Computed values

With HSE06 ΔSCF on r2SCAN geometries, we obtain for a Na_Cu center in cuprite (Cu2O) (charge 0, atom: Cu with 2 O at 1.83 to 1.84 Å, 3.1 Å from the defect) (remark: such values missed their lab check, which had only other elements) a Cu 2p core-level shift relative to the perfect crystal of 0.18 eV.
Calculations on a Cu_i center in 4H-SiC (space group P63mc, hexagonal) (4H polytype, charge +1, atom: Cu with 4 C at 1.96 to 1.97 Å and 6 Si at 2.30 Å, part of the defect) with PBEsol ΔSCF on r2SCAN geometries (remark: such values missed their lab check, which had only other elements; less sure, as charge may have moved towards the hole) yield a Cu 2p binding energy minus that of copper substituting for silicon in charge state -3 of 4.59 eV.